HISS gives an As dangling bond (backed by two Ga and one Al) with added OH near the interface of Al2O3 on As-terminated GaAs(001) (interface 2: GaAs(001)/Al2O3, lower GaAs face, As termination, 1.0 Å into GaAs) (remark: one site in one model; shallow levels aren't counted; a lower structure may be missing; the passivant also bonds to other atoms) a stable charge across the gap of GaAs of 0.00 e. r²SCAN gives an ordered alloy with Mn on 1 of 16 Ru sites in Ru (P63/mmc) (neutral Ru15Mn cell of symmetry P-6m2, in tension along [0001], other stresses relaxed) a transverse strain (perpendicular to the load and to [2-1-10], at 1% tensile strain) of -0.2 %, a transverse strain (perpendicular to the load and to [2-1-10], at 2.5% tensile strain) of -0.5 %, a transverse strain (perpendicular to the load and to [2-1-10], at 5% tensile strain) of -0.9 %, a transverse strain (perpendicular to the load and to [2-1-10], at 7.5% tensile strain) of -1.2 %, a transverse strain (perpendicular to the load and to [2-1-10], at 8.8% tensile strain) of -1.4 % and a transverse strain (perpendicular to the load and to [2-1-10], at 10% tensile strain) of -1.6 %. HSE06 ΔSCF on r2SCAN geometries predicts that a hydroxyl's O at interstitial H (charge -1; with two electrons trapped on metals) in amorphous oxide of Ga and Zn in the atomic ratio 1:2 (remark: a learned potential made the glass; without the cell's charged background, about 0.2 eV higher per unit of positive charge; some sites may ionize in a larger cell; some sites aren't minima in HSE06; most sites include a lasting rearrangement of the glass; most sites are probably less stable than at charge +1) has a core-level O 1s binding-energy shift (relative to its element's mean in the defect-free film, mean over the 6 sites where it's bonded to 2 Zn) of 0.43 eV and a core-level O 1s binding-energy shift (relative to its element's mean in the defect-free film, mean over the 8 sites where it's bonded to 3 Zn) of 0.97 eV. a mean-field microkinetic model on optB88-vdW//rev-vdW-DF2 (worse than guessing on published processes) gives thermal ALD of Ni on Ni(111) from Ni(EtCp)2, then O2, then H2 (doses: 10 Pa for 2 s then 100 Pa for 10 s then 100 Pa for 10 s, with 5 s purges) (remark: this model missed its lab check; the model has no sink for the precursor's carbon, so any that stays limits growth; no sign that the precursor is stable) a highest temperature of the ALD window (scanned from 50 to 400 °C) of 400 °C. HSE06 on r2SCAN+rVV10 geometries gives a 4-layer stack of GaS in AbbA CaaC AccA CbbC stacking (sites lettered from the bottom, anions in capitals) (remark: not checked against measurements) a share of the conduction band minimum on layer 1 from the bottom of 9 %, a share of the conduction band minimum on layer 2 from the bottom of 41 %, a share of the conduction band minimum on layer 3 from the bottom of 41 % and a share of the conduction band minimum on layer 4 from the bottom of 9 %. detailed balance with unit sticking on optB88-vdW//rev-vdW-DF2 gives Al(N(CH3)2)2(CH3) adsorbed on Al-terminated γ-TiAl(110) (remark: the same calculation in rev-vdW-DF2 missed its lab check on binding energies) a log10 of the desorption rate constant in s⁻¹ (300 °C) of -2.6 and a log10 of the desorption rate constant in s⁻¹ (400 °C) of 0.8. DD-r2SCAN predicts that a vacancy of N next to interstitial H in β-Si3N4 (P63/m) (on the N site with 3 Si neighbours at a mean 1.73 Å, net spin 1 μB at charge +1 and 0 μB at charge 0, in a metastable form at charge 0) (remark: one charge is never the lowest (negative U); a lower electronic state was found; from an extrapolated curve; such barriers missed their lab check, and real ones can be far lower) has a classical capture barrier from the configuration-coordinate curves (electron capture at charge +1) of 1.84 eV. r2SCAN-D4//ωB97X-D3(BJ) gives the product complex of the gas-phase ligand exchange SiH2I2 + Al(N(CH3)2)3 → SiHI2N(CH3)2 + AlH(N(CH3)2)2 (in the singlet electronic state) (remark: not checked against measurements) an enthalpy at 298 K relative to the separated reactants of -74.8 kJ/mol. r2SCAN on r2SCAN+rVV10 geometries predicts that an I atom (bonded to 2 Ta of the surface) of reacted HI (split into I (on Ta) and H (on Ta)) on bare cubic TaN(100), distorted (coverage 0.65 per nm²) (remark: the thin slab distorts; the surface is metastable, as it has a lower form; other products may be lower) has a Bader charge of I (ground state) of -0.55 e, a Bader charge of I (with the core hole, counting its charge) of 0.00 e and an adsorbate's gain of Bader electrons with the core hole (which overstates the charge transfer) of 0.45. HSE06 predicts that a Ru-for-Al substitution in 2H-aluminum nitride (charge -2, spin 3/2, about C3v symmetry, nucleus: Al with 4 N at 1.81 to 1.92 Å, 3.1 Å from the atom with the most spin, mean of 6 alike) has a quadrupole coupling eQVzz/h of ²⁷Al of -7.25 MHz, a field-gradient asymmetry η of 0.19, a net spin on the atom (in its Voronoi cell) of 0.023 electrons, a net p spin on the atom (in its PAW sphere) of 0.001 electrons and a net d spin on the atom (in its PAW sphere) of 0.004 electrons. DD-r2SCAN gives a P–B defect pair (P_Si–B_Si) in hafnon (hafnium silicate) (ground-state configuration in each charge state) (remark: the pair may not be bound; not checked against measurements) a transition level above valence band (0/-2) of 6.95 eV, a pressure coefficient of the transition level's height above the valence band (0/-2) of 24 meV/GPa and a pressure coefficient of the transition level's depth below the conduction band (0/-2) of 1 meV/GPa. rev-vdW-DF2 predicts that an ordered monolayer of the amine C10H6F17N (R-NH2 → RNH2*, R = 1H,1H,2H,2H-perfluorodecyl) on (111) face of bare platinum (3.75 molecules per square nanometre, with 1 in the computational cell) (remark: this kind of calculation missed its lab check) has a monolayer thickness (from the uncoated surface's top atom to the molecules', not counting H) of 14.2 Å.